compound & system & functional & shortest bond from adsorbate F to surface Ni [angstrom] \\
\hline
XeF2 on clean Ni(111) & coverage 1.20 per nm², reacted: split into Xe (unbound) and 2 × F (on Ni), 2 Xe-F bonds opened & r2SCAN+rVV10 & 2.01 \\